Calculated properties

- NbS (niobium monosulfide) (space group P-3m1): LDA density of states within about 0.4 eV of the Fermi level 0.625 states/eV per atom
- NbMoS3Se (space group Cm): OFR2 density of states within about 0.4 eV of the Fermi level 0.386 states/eV per atom, spin polarisation near the Fermi level 0.61 %, largest spin moment on one atom 0.242 μB
- Zr2AuZn (space group I4/mmm), neutral Zn vacancy, 32-atom cell: HSE06 density of states within about 0.4 eV of the Fermi level 0.809 states/eV per atom
- Ge1 Si6 Sn5 (space group Cm): HSE06 density of states within about 0.4 eV of the Fermi level 0.055 states/eV per atom
- TaB (tantalum monoboride) (space group Fm-3m): MS-PBEl density of states within about 0.4 eV of the Fermi level 0.197 states/eV per atom
- Mo5 Nb1 Ti1 (space group Fmm2): HLE17 density of states within about 0.4 eV of the Fermi level 0.921 states/eV per atom
- InSnSb (space group P3m1), Mg substituting for In, 1 in 9: PBEsol density of states within about 0.4 eV of the Fermi level 0.457 states/eV per atom
- Rh2 Ti2 Y1 (space group I4/mmm), neutral Ti on the Rh site (TiRh), 25-atom simulation cell: BLYP density of states within about 0.4 eV of the Fermi level 0.972 states/eV per atom
- C3 Hf1 Ta1 V1 (space group P3m1), neutral Hf monovacancy (v_Hf), 24-atom simulation cell: HSE06 density of states within about 0.4 eV of the Fermi level 0.265 states/eV per atom
- Co1 Fe1 P4 (space group P2/m): HSE06 density of states within about 0.4 eV of the Fermi level 0.061 states/eV per atom, spin polarisation near the Fermi level 98.24 %, largest spin moment on one atom 0.671 μB
- C2 Sc1 Ta1 (space group Pmmn): vdW-DF-cx density of states within about 0.4 eV of the Fermi level 0.159 states/eV per atom
- As1 Np1 Se1 (space group P4/nmm): LDA density of states within about 0.4 eV of the Fermi level 2.018 states/eV per atom, spin polarisation near the Fermi level 88.83 %, largest spin moment on one atom 3.305 μB
- Mn1 Ni5 Pt2 (space group Pmmm), Li substitutional on Ni (LiNi) (site 2 of 4), sublattice concentration 1/20: PBEsol density of states within about 0.4 eV of the Fermi level 1.348 states/eV per atom, spin polarisation near the Fermi level -13.76 %, net spin moment of the cell 24.72 μB, largest spin moment on one atom 3.244 μB
- As1 Ba2 (space group Pnma): HSE12s density of states within about 0.4 eV of the Fermi level 0.629 states/eV per atom
- As1 Bi1 Rh2 (space group P21/c): MVS density of states within about 0.4 eV of the Fermi level 0.518 states/eV per atom
- N5 Ta1 Ti2 W2 (space group P3m1), neutral Ta on the W site (TaW) (site 2 of 2), 40-atom simulation cell: PBEsol density of states within about 0.4 eV of the Fermi level 0.410 states/eV per atom
- C1 N1 Si1 Ti4 (space group Cmc21): HSE06 density of states within about 0.4 eV of the Fermi level 0.320 states/eV per atom, energy of mixing from Ti4SiN2 and Ti4SiC2 in the Cmcm structure -16.40 meV/atom
- Hf1 Ir1 O6 Sr2 (space group C2/m): r2SCAN density of states within about 0.4 eV of the Fermi level 0.332 states/eV per atom, spin polarisation near the Fermi level -60.89 %, largest spin moment on one atom 0.520 μB
- Hf1 P1 Ti1 (space group P31m): EV93 density of states within about 0.4 eV of the Fermi level 0.813 states/eV per atom
- cubic perovskite SrFeO3 (space group Pm-3m): v2-sregTM density of states within about 0.4 eV of the Fermi level 0.236 states/eV per atom, spin polarisation near the Fermi level -29.90 %, largest spin moment on one atom 2.958 μB [experimental value: ordered moment = 2.7 μB (cubic perovskite, for Fe, spiral order, near-stoichiometric oxygen)]
- A15 V3Ir (space group Pm-3n), Zn substitutional on Ir (Zn_Ir), sublattice concentration 1/8: HISS density of states within about 0.4 eV of the Fermi level 0.465 states/eV per atom
- Pd8 Sc2 Te1 (space group P4/mmm), Y substitutional on Sc (YSc), sublattice concentration 1/6: PBEsol density of states within about 0.4 eV of the Fermi level 0.296 states/eV per atom
- Cu1 Ga1 Mg4 (space group I422): r2SCAN density of states within about 0.4 eV of the Fermi level 0.346 states/eV per atom
- La2AsTe (space group R-3m), Pb substituting for As, 25% Pb: OFR2 density of states within about 0.4 eV of the Fermi level 0.419 states/eV per atom
- Sc2NiIn8 (space group P4/mmm): PBEsol density of states within about 0.4 eV of the Fermi level 0.402 states/eV per atom
- Pt4GaSn (space group P4/mmm), neutral Sn vacancy, 24-atom cell: SCAN+rVV10 density of states within about 0.4 eV of the Fermi level 0.419 states/eV per atom
- Ga6 Nd1 (space group P4/nbm): r2SCAN density of states within about 0.4 eV of the Fermi level 1.232 states/eV per atom, spin polarisation near the Fermi level 79.94 %, largest spin moment on one atom 3.021 μB
- Al2 Ga1 Ru3 (space group Cmmm): AM05 density of states within about 0.4 eV of the Fermi level 0.771 states/eV per atom
- Ti5Ga (space group P2/m): OFR2 density of states within about 0.4 eV of the Fermi level 1.258 states/eV per atom
- 1T-HfTe2 (space group P-3m1): rev-vdW-DF2 density of states within about 0.4 eV of the Fermi level 0.302 states/eV per atom
- In6 La1 Y1 (space group P4/mmm), Tl substitutional on In (TlIn) (next to 8 In, 2 La and 2 Y), sublattice concentration 1/24: r2SCAN density of states within about 0.4 eV of the Fermi level 0.435 states/eV per atom
- Co12 P7 Zr2 (space group P-6), Sc substitutional on Zr (ScZr) (18-fold site), sublattice concentration 1/4: PBEsol density of states within about 0.4 eV of the Fermi level 0.737 states/eV per atom, spin polarisation near the Fermi level -14.93 %, net spin moment of the cell 8.962 μB, largest spin moment on one atom 0.681 μB